Computed values

Crystal, Space group, Case, Method, Remark, Average displacement of first-nearest-neighbor atoms away from the defect site [Å], Displacement d_max of the most displaced host atom [Å]
zinc(II) oxide, "F4̄3m, No. 216", "Vac(Zn)⁰, 32-atom host supercell", PBE, -, 0.202, 0.202
indium aluminum nitride (InAlN₂), "I4̄2d, No. 122", "Al(In)⁰, 32-atom host supercell", PBEsol, -, -0.191, 0.194
KLaFeTaO6, P4mm, "neutral O vacancy (site 4 of 4), 30-atom cell", PBEsol, not the ground state, -0.173, 0.312
Pb3STe2, I4/mmm, "neutral Pb vacancy (next to 1 S and 5 Te), 30-atom cell", PBEsol, -, -0.046, 0.258
Mg₄GeSiO₈, "P3m1, No. 156", "Vac(Mg)⁰ (site 2 of 2), 28-atom host supercell", PBEsol, -, 0.071, 0.079
WNbS₂Se₂, "P3m1, No. 156", "Se(S)⁰ (next to 3 Nb), 24-atom host supercell", PBE+D3(BJ), -, 0.041, 0.041
Bi2Te3, R-3m, "neutral Bi vacancy, under +1% of biaxial strain in the (0001) plane, 35-atom cell", PBE+D3(BJ), -, -0.034, 0.142
gallium aluminum tin oxide (Ga₂Al₂SnO₈), "C2/m, No. 12", "Vac(Ga)⁰, 39-atom host supercell", r2SCAN, -, 0.169, 0.312
indium gallium aluminum nitride (InGa₃Al₂N₆), "Cm, No. 8", "N(Al)⁰ (site 1 of 2), 36-atom host supercell", r2SCAN, -, 0.123, 0.318
Au2PbP2, Cmcm, "neutral Au-on-Pb antisite, 30-atom cell", PBEsol, -, -0.123, 0.230
Al2AsSb, P-4m2, "neutral Sb-on-As antisite, 32-atom cell", PBE, -, 0.136, 0.149
lead cadmium telluride (PbCdTe₂), "R3̄m, No. 166", "Te(Cd)⁰, 28-atom host supercell", LDA, -, 0.077, 0.080
GaAl₅P₃As₃, "P3m1, No. 156", "As(P)⁰ (site 3 of 3), 48-atom host supercell", r2SCAN, -, 0.051, 0.061
PtNiGeSi, "Pm, No. 6", "Ni(Ge)⁰ (8-fold site), 32-atom host supercell", PBE, -, -0.040, 0.287
Sb4Se3Te3, P1, "neutral Se-on-Te antisite (site 3 of 3), 30-atom cell", PBE, -, -0.038, 0.092
yttrium scandium nitride (YSc₂N₃), "P2/m, No. 10", "Vac(Y)⁰, 24-atom host supercell", PBEsol, -, 0.096, 0.122
platinum palladium germanide (PtPdGe₂), "Pmn2₁, No. 31", "Vac(Pt)⁰, 32-atom host supercell", PBE, -, -0.066, 0.170
manganese diboride, "P6/mmm, No. 191", "Vac(Mn)⁰, 24-atom host supercell", PBEsol, -, -0.039, 0.048
In4GaP4As, Cm, "neutral As-on-P antisite (site 3 of 4), 30-atom cell", PBE, -, 0.068, 0.071
WMoSeTe3, P3m1, "neutral Se-on-Mo antisite, 24-atom cell", rev-vdW-DF2, -, 0.171, 0.243
sodium gallium aluminum oxide (Na₂GaAlO₄), "Pc, No. 7", "Al(Ga)⁰, 32-atom host supercell", PBEsol, -, -0.074, 0.089
chalcopyrite ZGP, -, "Vac(Zn)⁰, 32-atom host supercell", PBE, -, -0.157, 0.165
Sn₂GeSi₅, "Pmm2, No. 25", "Si(Ge)⁰, 32-atom host supercell", PBEsol, -, -0.036, 0.036
Pd₂SbHg, "Fm3̄m, No. 225", "Pd(Hg)⁰, 32-atom host supercell", LDA, -, -0.042, 0.090